DFT results

1. zircon-type ScAsO4 in I41/amd, Mo on As's site, in the growth that favours it most: r2SCAN with HSE06 band edges ΔH_f (E_F = E_VBM + E_g/2) 0.28 eV
2. Cu2BeSnS4 in I-42m, Al on Sn's site, in the growth that favours it most: r2SCAN with HSE06 band edges ΔH_f (E_F = E_VBM + E_g/2) 0.33 eV